Calculations on the reaction SiHN(CH3)2* → SiN(CH3)2* + H* on Si-terminated tetragonal WSi2(112) with RPBE//rev-vdW-DF2 (remark: not checked against measurements; the surface itself rearranges) yield a reaction energy (each species adsorbed separately) of -0.07 eV.